Simulation summary

amorphous In-Ga-Zn-O (In:Ga:Zn = 1:2:1), 99 O atoms, defect-free, melt-quenched sample 7
functional: r2SCAN with semicore states
remark: such values missed their lab check; a learned potential made the glass
mean size of the quadrupole coupling C_Q of ¹⁷O (over all): 4.08 MHz
mean size of the quadrupole coupling C_Q of ¹⁷O (over the 58 bonded to 3 metals): 5.14 MHz
mean size of the quadrupole coupling C_Q of ¹⁷O (over the 40 bonded to 4 metals): 2.59 MHz

a-InGaZnO₄ (cooling rate 3 K/ps), non-defective
functional: r2SCAN with semicore states
remark: such values missed their lab check; a learned potential made the glass
mean size of the quadrupole coupling C_Q of ¹⁷O (mean over 8 quenched samples): 3.64 MHz
mean size of the quadrupole coupling C_Q of ¹⁷O (lowest of 8 quenched samples): 3.33 MHz
mean size of the quadrupole coupling C_Q of ¹⁷O (highest of 8 quenched samples): 3.85 MHz
scatter (1σ) of the mean size of the quadrupole coupling C_Q of ¹⁷O (over 8 quenched samples): 0.15 MHz
mean size of the quadrupole coupling C_Q of ⁶⁷Zn (mean over 8 quenched samples): 22.4 MHz
mean size of the quadrupole coupling C_Q of ⁶⁷Zn (lowest of 8 quenched samples): 21.3 MHz

amorphous In-Ga oxide (In:Ga = 1:2), 108 O atoms, defect-free, quenched sample 7
functional: LAK on r2SCAN geometries
remark: such values missed their lab check; a learned potential made the glass
mean size of the quadrupole coupling C_Q of ¹⁷O (over all): 4.25 MHz
mean size of the quadrupole coupling C_Q of ¹⁷O (over the 82 bonded to 3 metals): 4.67 MHz
mean size of the quadrupole coupling C_Q of ¹⁷O (over the 24 bonded to 4 metals): 2.72 MHz

amorphous In-Ga-Zn-O (In:Ga:Zn = 2:1:2), 91 O atoms, defect-free, melt-quenched sample 7
functional: LAK on r2SCAN geometries
remark: such values missed their lab check; a learned potential made the glass
mean size of the quadrupole coupling C_Q of ¹⁷O (over all): 3.03 MHz
mean size of the quadrupole coupling C_Q of ¹⁷O (over the 31 bonded to 3 metals): 4.16 MHz
mean size of the quadrupole coupling C_Q of ¹⁷O (over the 60 bonded to 4 metals): 2.44 MHz

amorphous indium-gallium oxide (1:5 In:Ga), 108 O atoms, defect-free, melt-quenched sample 7
functional: r2SCAN with semicore states
remark: such values missed their lab check; a learned potential made the glass
mean size of the quadrupole coupling C_Q of ¹⁷O (over all): 4.79 MHz
mean size of the quadrupole coupling C_Q of ¹⁷O (over the 89 bonded to 3 metals): 5.19 MHz
mean size of the quadrupole coupling C_Q of ¹⁷O (over the 19 bonded to 4 metals): 2.91 MHz